First-principles data

PET-MAD-S 1.6 (machine-learned potential) gives ZrS₂ (space group P4₂/nmc) a total energy with respect to the Fm-3m structure of -67.59 meV/atom. PBEsol+D3(BJ) gives anticotunnite Na₂S a total energy with respect to the Fm-3m structure of 6.73 meV/atom.